Relaxed structures from a DFT study of interstitial Ag at the Cd core of the 30° Shockley partial in CdTe (F-43m)

They can include metastable forms and reference structures, such as a clean host or a free molecule. Learned potentials proposed many of the starting structures, and made any amorphous part.

The defect in the dipole's cell (AgCd288Te288, charge +1), relaxed in r2SCAN:
577
Lattice="24.8616 -22.7179 1.0841 23.4425 22.7179 -1.3517 0 0 18.5481" pbc="T T T"
Cd 33.18 11.875 -0.666
Te 30.521 10.886 -0.551
Cd 17.088 11.748 -0.552
Te 19.815 7.053 -0.49
Te 27.889 7.087 -0.456
Cd 30.542 8.064 -0.531
Te 22.481 10.841 -0.489
Cd 25.158 11.798 -0.489
Te 17.123 14.617 -0.548
Te 25.174 14.638 -0.462
Cd 19.82 15.552 -0.472
Cd 27.854 15.611 -0.505
Cd 27.955 4.258 -0.363
Cd 22.49 7.994 -0.45
Te 19.883 18.405 -0.395
Te 27.898 18.443 -0.421
Cd 22.584 19.375 -0.374
Te 30.875 -0.509 -0.136
Cd 17.448 0.366 -0.055
Cd 25.514 0.469 -0.141
Cd 33.475 0.532 -0.146
Te 20.356 -4.251 0.127
Cd 23.012 -3.312 0.058
Cd 31.08 -3.347 0.09
Te 36.637 -4.22 0.171
Te 17.766 -8.033 0.345
Cd 36.588 -7.112 0.316
Cd 15.044 -3.247 0.343
Cd 12.418 -7.075 0.614
Cd 39.341 -3.367 0.604
Te 9.739 -8.032 0.732
Te 12.4 -4.281 0.691
Cd 7.139 -3.283 0.849
Te 39.594 -0.498 0.906
Te 47.588 -0.5 0.855
Cd 44.95 0.475 0.912
Te 7.233 -0.451 0.964
Cd 4.6 0.499 1.088
Te 4.871 3.332 1.327
Cd 7.594 4.246 1.338
Cd 39.953 4.391 1.32
Te 7.652 7.103 1.442
Te 39.93 7.187 1.406
Cd 37.24 0.775 1.557
Te 13.118 3.172 1.618
Te 37.251 3.524 1.637
Cd 10.37 7.959 1.554
Cd 34.537 8.14 1.627
Te 34.533 10.945 1.644
Cd 13.055 11.772 1.627
Te 15.768 7.023 1.726
Cd 15.778 4.151 1.782
Te 31.901 7.12 1.786
Cd 18.445 7.964 1.82
Te 18.447 10.828 1.771
Te 26.506 10.863 1.829
Cd 21.132 11.766 1.826
Cd 29.176 11.834 1.772
Te 21.156 14.618 1.845
Te 29.182 14.661 1.806
Te 21.267 3.298 1.935
Cd 31.93 4.304 1.865
Te 23.861 7.076 1.875
Cd 26.528 8.029 1.86
Cd 23.845 15.577 1.859
Te 23.899 18.419 1.936
Cd 26.589 19.4 1.905
Cd 13.597 0.298 1.988
Te 29.31 3.296 1.964
Cd 23.929 4.237 1.967
Te 26.872 -0.491 2.188
Te 34.866 -0.468 2.199
Cd 21.507 0.47 2.172
Cd 29.512 0.473 2.163
Cd 35.092 -3.323 2.324
Te 18.873 -0.488 2.258
Cd 24.404 -18.442 2.441
Te 24.379 -4.257 2.382
Te 32.459 -4.281 2.439
Cd 27.041 -3.323 2.369
Te 21.715 -19.418 2.512
Te 24.47 -15.608 2.528
Cd 27.158 -14.661 2.501
Te 27.172 -11.818 2.525
Cd 29.856 -10.895 2.539
Te 21.782 -8.027 2.543
Te 29.843 -8.042 2.495
Cd 24.45 -7.09 2.484
Cd 32.526 -7.148 2.539
Cd 19.006 -3.311 2.453
Cd 19.177 -14.609 2.621
Te 35.24 -11.879 2.617
Cd 21.822 -10.853 2.569
Te 16.37 -4.286 2.627
Te 19.146 -11.795 2.666
Te 37.95 -8.059 2.651
Cd 16.421 -7.093 2.672
Cd 13.773 -10.845 2.849
Cd 40.649 -7.164 2.846
Te 13.754 -8.039 2.915
Te 40.707 -4.292 2.919
Cd 43.425 -3.352 2.997
Cd 11.124 -3.282 3.036
Cd 8.413 -7.076 3.059
Te 8.439 -4.259 3.149
Te 43.596 -0.511 3.224
Cd 40.996 0.536 3.216
Te 11.188 -0.477 3.329
Cd 8.58 0.53 3.263
Te 3.265 -0.477 3.398
Cd 0.623 0.482 3.449
Te 41.185 3.329 3.623
Te 8.948 3.341 3.664
Cd 38.591 8.128 3.739
Cd 11.718 4.164 3.867
Te 11.701 7.038 3.898
Te 35.904 7.222 3.936
Te 14.427 10.807 3.943
Cd 35.854 4.432 3.969
Cd 14.404 7.916 4.039
Cd 33.181 11.878 3.972
Te 17.212 3.277 4.146
Cd 30.542 8.066 4.107
Te 22.483 10.846 4.148
Te 30.521 10.889 4.086
Cd 17.113 11.75 4.092
Cd 25.161 11.8 4.149
Te 17.124 14.62 4.086
Cd 27.856 15.613 4.132
Te 33.285 3.332 4.194
Cd 19.88 4.214 4.243
Te 19.819 7.065 4.152
Te 27.888 7.089 4.18
Cd 22.495 8 4.19
Te 25.175 14.64 4.174
Cd 19.83 15.537 4.169
Te 19.89 18.395 4.222
Te 27.896 18.445 4.215
Te 25.304 3.298 4.297
Cd 27.952 4.26 4.275
Cd 22.596 19.374 4.261
Te 14.904 -0.507 4.498
Te 22.872 -0.482 4.5
Te 30.867 -0.503 4.504
Cd 25.517 0.471 4.495
Cd 33.464 0.535 4.512
Cd 17.524 0.465 4.58
Cd 28.41 -18.446 4.734
Te 28.413 -4.265 4.701
Cd 23.02 -3.311 4.697
Cd 31.076 -3.334 4.749
Te 25.71 -19.403 4.755
Cd 20.433 -18.424 4.836
Te 28.487 -15.601 4.818
Cd 31.187 -14.683 4.848
Cd 25.83 -10.874 4.843
Te 25.803 -8.035 4.807
Cd 28.476 -7.109 4.805
Te 20.368 -4.261 4.77
Te 36.603 -4.178 4.789
Te 20.471 -15.601 4.932
Cd 23.154 -14.645 4.851
Te 23.152 -11.813 4.884
Te 31.207 -11.825 4.863
Cd 33.904 -10.937 4.926
Te 33.895 -8.057 4.882
Cd 20.432 -7.084 4.866
Cd 36.562 -7.137 4.92
Cd 15.027 -3.285 4.945
Cd 17.804 -10.854 4.994
Te 17.771 -8.041 4.985
Te 15.123 -11.784 5.155
Cd 39.372 -3.306 5.196
Cd 12.42 -7.084 5.251
Te 9.738 -8.028 5.37
Te 12.395 -4.281 5.35
Cd 7.14 -3.288 5.478
Te 39.594 -0.473 5.541
Te 47.585 -0.501 5.494
Cd 44.952 0.485 5.547
Te 7.248 -0.454 5.588
Cd 4.612 0.498 5.723
Cd 12.493 0.293 5.829
Te 4.878 3.33 5.964
Cd 7.608 4.234 5.996
Cd 39.957 4.391 5.959
Te 39.931 7.187 6.044
Te 7.648 7.092 6.089
Cd 37.227 0.782 6.203
Te 13.034 3.162 6.185
Cd 10.368 7.924 6.239
Te 37.253 3.529 6.276
Cd 34.536 8.14 6.264
Te 34.534 10.946 6.281
Cd 13.066 11.542 6.279
Cd 15.744 4.059 6.442
Te 15.74 6.963 6.376
Te 31.9 7.122 6.424
Te 18.442 10.803 6.412
Cd 29.175 11.832 6.41
Te 29.178 14.658 6.444
Cd 31.929 4.306 6.506
Te 23.864 7.077 6.513
Cd 18.411 7.931 6.461
Cd 26.531 8.029 6.498
Te 26.506 10.863 6.466
Cd 21.127 11.753 6.468
Te 21.157 14.608 6.486
Cd 23.846 15.576 6.497
Cd 26.587 19.397 6.544
Te 21.274 3.298 6.577
Te 29.308 3.298 6.602
Cd 23.935 4.238 6.607
Te 23.894 18.418 6.579
Te 26.869 -0.491 6.827
Te 34.865 -0.477 6.839
Cd 21.518 0.468 6.807
Cd 29.508 0.476 6.809
Te 18.883 -0.481 6.89
Ag 38.051 -5.328 7.035
Te 24.379 -4.256 7.024
Cd 27.041 -3.323 7.012
Te 21.713 -19.412 7.149
Cd 24.404 -18.44 7.078
Cd 27.157 -14.658 7.137
Te 29.841 -8.04 7.132
Cd 24.45 -7.09 7.124
Te 32.48 -4.27 7.073
Cd 18.991 -3.308 7.072
Cd 35.136 -3.328 7.086
Te 24.47 -15.606 7.164
Te 27.172 -11.815 7.161
Cd 21.823 -10.852 7.208
Cd 29.856 -10.892 7.177
Te 21.782 -8.027 7.185
Cd 32.516 -7.131 7.187
Cd 19.179 -14.61 7.26
Te 35.212 -11.902 7.274
Te 19.147 -11.796 7.306
Te 37.933 -8.151 7.306
Cd 16.421 -7.079 7.301
Te 16.357 -4.275 7.259
Cd 13.773 -10.843 7.485
Cd 40.681 -7.214 7.506
Te 13.757 -8.036 7.554
Te 40.722 -4.28 7.582
Cd 43.55 -3.326 7.639
Cd 8.409 -7.077 7.699
Cd 11.085 -3.22 7.667
Te 8.425 -4.263 7.788
Te 43.593 -0.497 7.862
Cd 8.644 0.421 7.904
Cd 40.983 0.532 7.879
Te 3.27 -0.479 8.03
Cd 0.627 0.482 8.085
Te 11.233 -0.489 8.16
Te 8.929 3.277 8.313
Te 41.185 3.327 8.263
Cd 38.591 8.129 8.376
Cd 11.703 4.016 8.527
Cd 35.853 4.433 8.609
Te 11.708 6.94 8.551
Te 35.903 7.222 8.573
Te 14.417 10.794 8.638
Cd 33.18 11.875 8.609
Cd 14.384 7.903 8.683
Cd 30.541 8.065 8.746
Te 30.52 10.888 8.724
Cd 17.108 11.737 8.724
Te 17.128 14.607 8.748
Te 17.2 3.225 8.791
Te 33.285 3.329 8.832
Te 19.814 7.052 8.785
Te 27.888 7.088 8.819
Cd 22.49 7.993 8.825
Te 22.481 10.84 8.789
Cd 25.159 11.798 8.786
Te 25.174 14.638 8.812
Cd 19.829 15.54 8.803
Cd 27.855 15.611 8.769
Te 25.305 3.297 8.937
Cd 19.852 4.198 8.872
Cd 27.953 4.259 8.915
Te 19.879 18.396 8.899
Te 27.896 18.443 8.854
Cd 22.586 19.371 8.907
Te 14.862 -0.557 8.96
Te 22.867 -0.481 9.143
Te 30.87 -0.506 9.141
Cd 25.513 0.47 9.136
Cd 17.447 0.367 9.219
Cd 33.468 0.531 9.151
Te 28.419 -4.266 9.339
Cd 23.011 -3.311 9.334
Te 25.709 -19.404 9.391
Cd 28.41 -18.448 9.367
Te 25.805 -8.035 9.444
Cd 28.478 -7.11 9.448
Te 20.355 -4.251 9.401
Cd 31.085 -3.34 9.38
Cd 20.435 -18.426 9.478
Te 28.482 -15.602 9.454
Cd 31.178 -14.677 9.486
Cd 23.155 -14.647 9.49
Te 23.154 -11.815 9.522
Te 31.205 -11.82 9.5
Cd 25.832 -10.874 9.481
Te 33.898 -8.045 9.513
Cd 20.427 -7.074 9.504
Te 36.629 -4.208 9.458
Te 20.472 -15.603 9.57
Cd 33.897 -10.917 9.592
Cd 17.802 -10.848 9.631
Te 17.766 -8.034 9.619
Cd 36.576 -7.148 9.638
Cd 15.044 -3.247 9.617
Te 15.123 -11.782 9.791
Cd 12.418 -7.075 9.889
Cd 39.353 -3.344 9.931
Te 9.739 -8.032 10.006
Te 12.4 -4.281 9.965
Cd 7.137 -3.283 10.123
Te 47.588 -0.503 10.129
Te 7.232 -0.451 10.239
Te 39.594 -0.484 10.19
Cd 44.954 0.48 10.2
Cd 4.599 0.498 10.362
Te 4.87 3.332 10.601
Cd 7.594 4.246 10.613
Cd 39.953 4.388 10.599
Te 7.651 7.102 10.718
Te 39.929 7.185 10.681
Cd 37.229 0.776 10.845
Cd 10.369 7.958 10.831
Te 13.118 3.172 10.893
Te 37.251 3.523 10.913
Cd 34.536 8.139 10.903
Te 34.533 10.945 10.918
Cd 13.055 11.768 10.934
Te 15.767 7.022 11.017
Cd 29.175 11.834 11.047
Cd 15.778 4.15 11.061
Cd 31.931 4.303 11.144
Te 31.901 7.12 11.061
Cd 18.445 7.961 11.097
Cd 26.527 8.029 11.135
Te 18.448 10.825 11.055
Te 26.506 10.864 11.104
Cd 21.131 11.767 11.105
Te 21.157 14.619 11.125
Te 29.182 14.662 11.081
Cd 23.845 15.577 11.135
Te 21.266 3.299 11.21
Te 29.31 3.295 11.24
Cd 23.928 4.237 11.243
Te 23.86 7.077 11.151
Te 23.897 18.419 11.218
Cd 26.586 19.4 11.181
Cd 13.597 0.297 11.263
Cd 21.506 0.471 11.447
Cd 29.513 0.473 11.448
Te 18.872 -0.488 11.533
Te 26.873 -0.491 11.463
Te 34.873 -0.504 11.467
Cd 27.044 -3.324 11.647
Cd 24.405 -18.441 11.717
Te 24.38 -4.257 11.656
Te 32.49 -4.278 11.704
Cd 19.006 -3.311 11.727
Te 21.715 -19.415 11.789
Te 24.47 -15.607 11.803
Cd 27.159 -14.66 11.777
Te 27.173 -11.817 11.8
Cd 21.822 -10.853 11.843
Cd 29.857 -10.893 11.818
Te 21.782 -8.027 11.817
Te 29.845 -8.041 11.77
Cd 24.45 -7.09 11.76
Cd 32.527 -7.142 11.836
Cd 35.154 -3.357 11.799
Cd 19.177 -14.61 11.897
Te 35.24 -11.881 11.903
Te 19.146 -11.796 11.941
Te 37.953 -8.066 11.945
Cd 16.421 -7.094 11.946
Te 16.37 -4.286 11.901
Cd 13.773 -10.846 12.123
Cd 40.65 -7.164 12.147
Te 13.754 -8.039 12.189
Te 40.707 -4.296 12.219
Cd 8.413 -7.076 12.333
Cd 43.421 -3.354 12.303
Cd 11.124 -3.281 12.31
Te 8.439 -4.259 12.422
Te 43.594 -0.511 12.501
Cd 8.58 0.53 12.538
Cd 40.992 0.532 12.522
Te 11.188 -0.477 12.603
Te 3.265 -0.477 12.673
Cd 0.623 0.482 12.726
Te 8.948 3.341 12.938
Te 41.185 3.329 12.902
Cd 38.59 8.126 13.013
Cd 11.718 4.165 13.142
Cd 35.852 4.43 13.247
Te 11.7 7.037 13.173
Te 35.903 7.22 13.211
Cd 33.181 11.878 13.246
Cd 14.396 7.937 13.327
Te 14.409 10.819 13.252
Te 17.213 3.276 13.422
Te 19.819 7.065 13.43
Cd 30.541 8.066 13.382
Te 22.482 10.847 13.427
Te 30.521 10.889 13.36
Cd 17.093 11.752 13.367
Cd 25.159 11.801 13.424
Te 17.129 14.618 13.374
Cd 19.824 15.553 13.444
Cd 27.855 15.613 13.406
Te 33.288 3.318 13.465
Cd 19.88 4.215 13.519
Te 27.888 7.088 13.454
Cd 22.494 8.001 13.466
Te 25.175 14.64 13.45
Te 19.884 18.405 13.524
Te 27.898 18.445 13.488
Cd 22.585 19.374 13.543
Te 25.304 3.297 13.572
Cd 27.952 4.259 13.55
Te 14.903 -0.507 13.773
Te 22.872 -0.482 13.775
Te 30.877 -0.511 13.776
Cd 25.517 0.47 13.77
Cd 33.481 0.518 13.781
Cd 17.524 0.464 13.856
Te 25.71 -19.404 14.029
Cd 28.41 -18.446 14.009
Te 20.368 -4.261 14.043
Te 28.422 -4.266 13.973
Cd 23.019 -3.311 13.97
Cd 31.094 -3.348 14.014
Cd 20.433 -18.425 14.117
Te 28.488 -15.601 14.092
Cd 31.188 -14.682 14.125
Cd 23.154 -14.645 14.127
Te 31.209 -11.825 14.138
Cd 25.83 -10.873 14.118
Te 25.804 -8.034 14.081
Cd 20.431 -7.084 14.14
Cd 28.478 -7.109 14.083
Te 36.632 -4.222 14.099
Te 20.471 -15.602 14.207
Te 23.152 -11.813 14.159
Cd 33.906 -10.934 14.223
Te 33.912 -8.058 14.154
Cd 36.587 -7.112 14.242
Cd 15.027 -3.285 14.219
Cd 17.803 -10.855 14.268
Te 17.77 -8.041 14.259
Te 15.123 -11.785 14.428
Cd 12.42 -7.084 14.525
Cd 39.337 -3.37 14.53
Te 9.738 -8.029 14.644
Te 12.395 -4.281 14.624
Cd 7.141 -3.288 14.752
Te 39.589 -0.499 14.82
Te 47.585 -0.5 14.769
Cd 44.947 0.475 14.833
Te 7.248 -0.454 14.862
Cd 4.613 0.5 14.997
Cd 12.493 0.294 15.103
Te 4.881 3.332 15.237
Cd 39.954 4.39 15.237
Cd 7.611 4.241 15.27
Te 39.93 7.186 15.319
Te 7.658 7.098 15.362
Cd 37.231 0.772 15.479
Te 13.035 3.163 15.46
Te 37.253 3.521 15.55
Cd 10.379 7.945 15.512
Cd 34.536 8.14 15.538
Te 34.533 10.945 15.554
Cd 13.062 11.777 15.554
Cd 15.744 4.063 15.717
Te 15.74 6.965 15.651
Te 31.901 7.118 15.695
Cd 18.409 7.94 15.737
Te 18.436 10.808 15.688
Te 26.507 10.863 15.74
Cd 21.118 11.759 15.742
Cd 29.175 11.832 15.684
Te 29.179 14.659 15.718
Cd 31.931 4.301 15.773
Te 23.865 7.077 15.787
Cd 26.531 8.029 15.772
Te 21.154 14.613 15.761
Cd 23.84 15.576 15.772
Cd 26.59 19.398 15.818
Te 21.274 3.297 15.852
Te 29.31 3.293 15.874
Cd 23.935 4.238 15.881
Te 23.899 18.418 15.853
Te 26.872 -0.491 16.1
Te 34.873 -0.501 16.108
Cd 21.518 0.468 16.081
Cd 29.515 0.47 16.079
Te 18.884 -0.483 16.164
Te 24.38 -4.257 16.296
Te 32.496 -4.268 16.345
Cd 18.991 -3.31 16.346
Cd 27.043 -3.324 16.279
Te 21.713 -19.418 16.425
Cd 24.402 -18.442 16.353
Te 24.47 -15.607 16.439
Cd 27.157 -14.659 16.411
Te 27.173 -11.816 16.435
Cd 29.857 -10.891 16.45
Te 29.847 -8.039 16.405
Cd 24.45 -7.09 16.397
Cd 35.179 -3.368 16.369
Cd 19.178 -14.61 16.535
Te 35.247 -11.89 16.546
Cd 21.823 -10.853 16.482
Te 21.782 -8.027 16.459
Cd 32.528 -7.13 16.454
Te 16.357 -4.276 16.533
Te 19.147 -11.797 16.58
Te 37.946 -8.06 16.569
Cd 16.421 -7.079 16.575
Cd 13.773 -10.843 16.758
Te 13.757 -8.037 16.827
Cd 40.642 -7.159 16.767
Te 40.701 -4.29 16.84
Cd 43.42 -3.364 16.923
Cd 11.085 -3.22 16.941
Cd 8.409 -7.077 16.974
Te 8.425 -4.263 17.061
Te 43.592 -0.517 17.137
Cd 40.989 0.525 17.14
Cd 8.645 0.423 17.177
Te 3.271 -0.478 17.304
Te 11.234 -0.488 17.434
Cd 0.627 0.482 17.359
Te 41.185 3.323 17.537
Te 8.93 3.278 17.587
Cd 38.59 8.13 17.649
Cd 11.703 4.02 17.799
Te 11.709 6.943 17.824
Te 35.904 7.222 17.847
Cd 35.854 4.432 17.879
Cd 14.377 7.928 17.944
Te 14.403 10.811 17.879
Te 17.202 3.223 18.063
Te 33.286 3.33 18.101
Cd 19.852 4.2 18.146
Te 14.863 -0.557 18.235
Te 25.306 3.296 18.21
Te 22.868 -0.481 18.416
Cd 28.411 -18.447 18.64
Te 28.413 -4.269 18.609
Te 25.711 -19.404 18.664
Te 28.484 -15.602 18.727
Te 25.805 -8.036 18.718
Cd 28.479 -7.113 18.716
Cd 20.432 -18.428 18.751
Te 20.472 -15.604 18.844
Cd 31.18 -14.676 18.756
Cd 23.155 -14.648 18.763
Te 23.153 -11.816 18.796
Te 31.206 -11.82 18.772
Cd 25.831 -10.875 18.754
Cd 33.9 -10.918 18.84
Te 33.909 -8.046 18.783
Cd 20.427 -7.074 18.777
Cd 17.802 -10.847 18.904
Te 15.123 -11.781 19.065
